Simulation summary

Crystal; Symmetry; Case; Method; Ionization potential [eV]
InNbO3; R-3; sheet, thickness 1 layer; LDA; 5.59
HfPt4S4Se6; C2/m; sheet, 1 layer; optB88-vdW; 5.77
KIrSe2 (11-20) surface; R-3m; 9.7 Å slab; HSE06; 4.00
ordered Mg0.75Zn0.25O (010) surface; Cm; 8.2 Å slab; HISS; 7.15